Computed values

r2SCAN predicts that Cs₄CaIn₂As₄ in Pccm, #49 has a bulk modulus of 13 GPa. r2SCAN predicts that TmTa2Pt15Sn2 in P4/mmm has a bulk modulus of 233 GPa. r2SCAN predicts that Ho₈Mg₅Ni₆ in P4/mbm, #127 has a bulk modulus of 56 GPa. r2SCAN predicts that BeSnAs₂ in P-4m2, #115 has a bulk modulus of 69 GPa. r2SCAN+rVV10 predicts that Cd₂SF₂ in P4₂/nmc, #137 has a bulk modulus of 80 GPa. r2SCAN gives BaPtSi in P2₁3, #198 a bulk modulus of 81 GPa. r2SCAN+rVV10 gives Ge₄V₄Re₂O₂₅ in P-1, #2 a bulk modulus of 27 GPa. r2SCAN gives Ni₂₄Ru₃OsZn₄ in Cmmm, #65 a bulk modulus of 225 GPa. r2SCAN predicts that HgPtO2 in P21/c has a bulk modulus of 113 GPa. r2SCAN predicts that TaReIrAl in F-43m, #216 has a bulk modulus of 275 GPa. r2SCAN predicts that Rb₃Bi₇O₉Te₃ in P6₃, #173 has a bulk modulus of 20 GPa. PBEsol gives Sr₅ZrNb₃Te₆ in I4/mmm, #139 a bulk modulus of 47 GPa. r2SCAN+rVV10 gives GeSi₈ in P2₁, #4 a bulk modulus of 92 GPa. r2SCAN+rVV10 gives La4Ni2GaSi3BrF in R3m a bulk modulus of 72 GPa. r2SCAN gives Zr₄N₂H in C2/m, #12 a bulk modulus of 179 GPa. r2SCAN+rVV10 gives Ba₆Hf₃O₁₀(O₂)₂ in C2/c, #15 a bulk modulus of 124 GPa. r2SCAN gives Ti₄ON₃ in R-3m, #166 a bulk modulus of 272 GPa. r2SCAN+rVV10 predicts that In₂SiS₃ in P-1, #2 has a bulk modulus of 19 GPa. r2SCAN predicts that Y3Ni2RhSb3 in Pnma has a bulk modulus of 108 GPa. r2SCAN predicts that CuInSi₂P₄ in I-4, #82 has a bulk modulus of 95 GPa. r2SCAN+rVV10 gives KYTiSnO₆ in P2₁/c, #14 a bulk modulus of 124 GPa. r2SCAN gives Sr₂NiWO₆ (strontium nickel tungstate) in I4/m, #87 a bulk modulus of 155 GPa. r2SCAN gives TiW₈Si in Cmmm, #65 a bulk modulus of 270 GPa. r2SCAN gives Pd₂B in Pnnm, #58 a bulk modulus of 186 GPa. r2SCAN+rVV10 gives CsK₂SnBS₅ in C2/c, #15 a bulk modulus of 21 GPa. r2SCAN gives YZrRe₃Os in P6₃mc, #186 a bulk modulus of 241 GPa. r2SCAN gives BaHfP2 in R-3m a bulk modulus of 77 GPa. r2SCAN predicts that Co₂IrPt₂ in I4/mmm, #139 has a bulk modulus of 255 GPa. r2SCAN+rVV10 gives Li₃Ba₃Lu₂ScO₉ in C222₁, #20 a bulk modulus of 113 GPa. r2SCAN gives Ca5Ag2Sn4 in Pbam a bulk modulus of 41 GPa. r2SCAN gives Rb₃ScAs₂ in Ibam, #72 a bulk modulus of 18 GPa. r2SCAN predicts that AgScS2 in Pnma has a bulk modulus of 67 GPa.